Simulation summary

| compound | symmetry | case | theory | remark | result |
|---|---|---|---|---|---|
| SrNiTeO6 | #182 | - | r2SCAN+U | - | magnetic moment 0.0 μB/atom |
| LaIr3 | #166 | - | GGA-PBE | - | bulk modulus 185 GPa |
| NiNb3Se6 | P6322 | - | GGA-PBE | - | magnetic moment 0.0 μB/atom |
| LuMoB4 | #189 | - | GGA-PBE | - | magnetic moment 0.0 μB/atom |
| GdNiAl4 | #63 | - | r²SCAN | - | density 5.22 g/cm³; cohesive energy 4.41 eV/atom; states at Fermi level 0.34 per eV per atom |
| Ba2CdBeTe4 | #121 | - | r2SCAN+rVV10 | - | volume 31 Å³/atom |
| Cs3LuSb2 | #72 | - | r²SCAN | - | formation energy -0.8 eV/atom |
| TlBO3 | #167 | - | HSE06 with spin-orbit coupling | - | calculated band gap 2.3 eV |
| NaCo3CrS5 | R3m | - | r²SCAN | - | largest atomic moment 2.78 μB; magnetisation 0.00 T; lead of parallel spins over the best other order -127 meV per magnetic atom |
| Tl4BiO2F3 | P4/nmm | - | LDA | - | density 9.35 g/cm³ |
| ScInTe2 | #166 | - | r2SCAN+rVV10 | - | volume 30 Å³/atom |
| EuTa2B6 | #71 | - | r²SCAN | - | density 9.59 g/cm³; energy above competing phases 107 meV/atom; cohesive energy 6.72 eV/atom; states at Fermi level 0.18 per eV per atom |
| Cs3GaPb4 | #36 | - | r²SCAN | - | magnetic moment 0.0 μB/atom |
| CoBr2 | #58 | - | a study of an altermagnet's splitting in HSE06 (with r2SCAN+U's k-mesh correction) | from a coarse k-mesh | mean altermagnetic splitting in HSE06 0.060 eV |
| Na2Au3Cd14 | R-3m | - | r²SCAN | - | density 8.80 g/cm³; energy above competing phases 19 meV/atom; cohesive energy 1.59 eV/atom; states at Fermi level 0.29 per eV per atom |
| CsReCl4 | #15 | - | r2SCAN+rVV10 | - | volume 28 Å³/atom |
| LuU4O4S5 | I4/mmm | - | r²SCAN | the magnetic order is undecided | magnetic moment 0.6 μB/atom |
| Pr2Fe3Co6Si9 | #139 | - | r²SCAN | - | volume 13 Å³/atom |
| K2Mn2FeS4 | #68 | - | GGA-PBE | - | density 3.11 g/cm³; cohesive energy 3.83 eV/atom |
| Lu3PtAg2Al3 | P-62m | compare: mixture | BEEF-vdW against the same mixture | - | energy in BEEF-vdW above the mixture of its competing phases 46 meV per atom |
| Mg3V2O8 | #166 | - | r²SCAN | - | magnetic moment 0.0 μB/atom |
| CsLi2FeF6 | #71 | - | r2SCAN+U | - | density 3.62 g/cm³; energy above competing phases 41 meV/atom |
| CdZnSiTe4 | I-4 | - | HSE | - | calculated band gap 1.7 eV |
| Na2CuBe3P3 | #160 | - | HSE | - | bulk modulus in HSE06 61 GPa; shear modulus in HSE06 39 GPa; Young's modulus in HSE06 97 GPa |